DFT results

PBE0 gives the N vacancy adjacent to C substituting for N in sinoite (disilicon dinitride oxide) (remark: C_N–v_N(+1) can rearrange into a lower defect; C_N–v_N can rearrange into a lower defect; v_N can rearrange into a lower defect) a pair binding energy ((C_N-V_N)⁺ formed from C_N⁰ + V_N⁺, energy released on pairing) of 0.22 eV.
DFT-HSE06 predicts that Mg substituting for Al adjacent to Hf substituting for Al in theta-aluminium oxide has a pair binding energy (Fermi level at the valence band maximum, energy released on pairing) of 0.07 eV, a pair binding energy (Fermi level in the middle of the gap, energy released on pairing) of 0.68 eV, a pair binding energy (Fermi level at the conduction band minimum, energy released on pairing) of -0.17 eV and a pair binding energy (neutral pair from neutral constituents, energy released on pairing) of 5.76 eV.